Computed values

Within r2SCAN+rVV10, a free-standing (111) film of 5 cation layers cut from polar orthorhombic (Pca21) ZrO2 (polar axis c, with 1 × (O replaced by 2 F) on each face per 46 Å² cell) (remark: not checked against measurements; includes the effect of the field from its faces' net charge; it may have no barrier to the lower form; only metastable) is found to have an excess stress per surface in the direction of the 7.17 Å cell edge (positive values tensile) of 1.14 N/m, an excess in-plane normal force per unit width per face perpendicular to the 7.17 Å cell edge (positive in tension) of 2.25 N/m and a magnitude of the excess stress σ<sub>xy</sub> per face (x along the 7.17 Å cell edge) of 0.37 N/m.